First-principles data

formula & symmetry & case & method & remark & result & experimental value \\
\hline
Sr2CuIn3 & Cm & - & DFT (r2SCAN) & - & total magnetic moment per atom 0.00 μ_B/atom & - \\
Cu3Au-type MnPt$_3$ & - & - & the RPA on formation and cohesion (on r2SCAN's orbitals) & from α-Mn & RPA formation energy -0.51 eV per atom & - \\
Fe3B4 & Immm & - & DFT (r2SCAN) & - & maximum local moment m$_{max}$ 1.82 Bohr magnetons; net magnetization 0.00 T; magnitude of the spin polarization at the Fermi level 0.00 %; magnetic energy difference ΔE = E$_{other}$ − E$_{FM}$ (lowest-energy other order) -12 meV per magnetic atom & - \\
double perovskite Sr$_2$YSbO$_6$ (11-1) & - & - & DFT (r2SCAN) & - & γ$_{surf}$ 1.24 J/m2 & - \\
Ti$_6$C$_3$O$_2$ (001) & C2/m & - & DFT (r2SCAN) & - & electron work function 4.20 eV & - \\
ZrW2 & Fd-3m & - & DFT (r2SCAN) & - & density ρ 13.72 g/cm3; decomposition energy (negative if stable) -135 meV atom⁻¹; cohesive energy 7.34 eV per atom; total DOS at the Fermi energy 0.39 per eV per atom & density 14.31 g/cm³ (Cu2Mg type) \\
Ca$_5$Bi$_2$Se$_2$S$_6$ & P-3m1 & - & hybrid DFT (HSE06) & - & theoretical E$_{gap}$ 1.75 eV & - \\
TaMnAl & Cmcm & - & DFT (r2SCAN) & - & total magnetic moment per atom 0.00 μ_B/atom & - \\
Mg$_2$Cu$_3$Zn & R-3m & - & DFT (r2SCAN) & - & volume per atom 14.4 Å^3/atom & - \\
In$_2$BiP & I-42d & - & r2SCAN+rVV10 & - & density ρ 6.29 g/cm3; decomposition energy (negative if stable) 37 meV atom⁻¹; cohesive energy 3.01 eV per atom; total DOS at the Fermi energy 0.00 per eV per atom & - \\
Hf5AgSb3 & P63/mcm & no spin & DFT (r2SCAN) & - & shear modulus 62.9 GPa; Young's modulus 163 GPa & - \\
monoclinic As$_2$Se$_3$ & P2$_1$/c & - & G0W0 from r2SCAN (with r2SCAN's spin-orbit coupling added) & - & theoretical smallest direct gap from G0W0 with spin-orbit coupling 2.41 eV; theoretical direct QP gap minus fundamental QP gap (G_0W_0, SOC included) 0.24 eV & - \\
Bi$_2$MgTe$_4$ & R-3m & - & r2SCAN+rVV10 & - & B$_0$ 32 GPa & - \\
Mg$_2$Rh$_5$GeB$_2$ (110) & P4/mbm & - & DFT (r2SCAN) & - & electron work function 4.54 eV & - \\
In$_4$GeSb$_2$Te & I-42m & - & DFT (r2SCAN) & - & volume per atom 34.0 Å^3/atom & - \\
Ni3P & Pm-3m & - & DFT (r2SCAN) & the magnetic order is undecided & maximum local moment m$_{max}$ 0.43 Bohr magnetons; net magnetization 0.36 T; magnitude of the spin polarization at the Fermi level 29 %; magnetic energy difference ΔE = E$_{other}$ − E$_{FM}$ (lowest-energy other order) 4 meV per magnetic atom & - \\